DFT results

formula & space group & method & result \\
\hline
Zn$_3$V$_2$O$_8$ (zinc orthovanadate) & #64 & r2SCAN shifted to the HSE06 gap & refractive index along the a axis at 589 nm 2.23; refractive index along the b axis at 589 nm 2.19; c-axis refractive index at 589 nm 2.21 \\
Ca$_2$EuV$_2$O$_8$ & #166 & DFT (r2SCAN) & opposite-spin valence band edge below the VBM 3.68 eV; spin splitting between the conduction band edges 0.20 eV \\
Cu$_2$Au$_8$Zn$_3$ & #65 & DFT (r2SCAN) & reflectance at 450 nm 68 %; reflectance at 550 nm 75 %; reflectance at 633 nm 82 %; reflectance at 650 nm 82 % \\
LaMgZn$_{17}$ & #160 & DFT (r2SCAN) & reflectance at 450 nm 75 %; reflectance at 550 nm 74 %; reflectance at 633 nm 72 %; reflectance at 650 nm 72 % \\
AgCuAsO$_4$ & #82 & hybrid DFT (HSE06) & calculated smallest direct band-gap energy E$_g$,dir 2.96 eV \\
C$_{12}$H$_{14}$O$_2$S & #4 & r2SCAN+rVV10 & m$_e$* (DOS) 6.4 m0; effective density of states at the conduction band edge at 300 K 4.1e+20 cm⁻³; energy of the next conduction band above the lowest one 0.00 eV; hole effective mass m$_p$* 9.1 m0; hole DOS mass m$_{dh}$ 6.8 m0; VB effective density of states at 300 K 4.5e+20 cm⁻³ \\
LaCoGa$_2$ & #63 & DFT (r2SCAN) & zz component of the La electric-field-gradient tensor in its principal axis system 6.96 ×10²¹ V/m²; asymmetry parameter of the electric field gradient at La 0.70; magnitude of the La quadrupole coupling constant 34.7 MHz; highest NQR transition frequency for La 7.04 MHz; zz component of the Co electric-field-gradient tensor in its principal axis system 7.20 ×10²¹ V/m²; asymmetry parameter of the electric field gradient at Co 0.34 \\
SrMgPtGe$_2$ & #119 & DFT (r2SCAN) & ΔH$_f$ -0.70 eV/atom \\
AuZnAl & #70 & DFT (r2SCAN) & mean atoms-in-molecules (AIM) basin volume for Au 31.2 Å3; mean atoms-in-molecules (AIM) basin volume for Zn 14.9 Å3; mean atoms-in-molecules (AIM) basin volume for Al 8.3 Å3 \\
CuSnTe$_2$ & #10 & r2SCAN+rVV10 & imaginary part of the interband dielectric function at 3 eV 18; imaginary part of the interband dielectric function at 5 eV 8.3 \\
Ni$_3$RhB$_2$ & #12 & DFT (r2SCAN) & reflectance at 450 nm 48 %; reflectance at 550 nm 49 %; reflectance at 633 nm 52 %; reflectance at 650 nm 53 % \\
C11H10BF2IN2 & P-1 & r2SCAN+rVV10 & average volume per atom 10.3 A^3/atom \\